DFT results

crystal; space group; functional; result
MgAl2Te4; I-4; HSE06; "theoretical direct band gap 3.015 eV; hole effective mass (harmonic mean over directions) 0.407 mₑ"
Ba3Y; No. 225; r2SCAN; "density of states within about 0.2 eV of the Fermi energy 1.261 states/eV per atom; ⟨vF⟩ 2.976 10⁵ m/s; direction-averaged Drude plasma frequency 2.537 eV; direction-averaged ρλ 25.65 10⁻¹⁶ Ω m²"